Simulation summary

Si: the Si(001) surface with 1 Sb, 1 Si and 3 H added, structure 8dfb3f by PBEsol -> energy relative to the starting structure -1.71 eV
SiC: 4H-SiC with 1 B, 2 C and 1 O added, and 1 Si removed, in charge state −1, structure 9d89a3 by PBEsol -> energy relative to the starting structure -0.06 eV
GaN: GaN with 2 C and 1 Si added, and 1 Ga and 1 N removed, in charge state +2, structure 7f46d6 by PBEsol -> energy relative to the starting structure -0.68 eV
HfO2: polar orthorhombic HfO2 with 2 H added, in charge state +2, structure 0f9328 by PBEsol -> energy relative to the starting structure -0.69 eV
MoS2: monolayer MoS2 with 2 C and 1 O added, and 2 S removed, structure b9b955 by PBEsol -> energy relative to the starting structure 1.67 eV
TiN: the TiN(001) surface with 2 O and 1 H added, and 1 N removed, structure 38d566 by r2SCAN -> energy relative to the starting structure -0.35 eV
AlN: AlN with 1 O and 2 Si added, and 2 Al removed, in charge state −2, structure 1dd866 by PBEsol -> energy relative to the starting structure -1.72 eV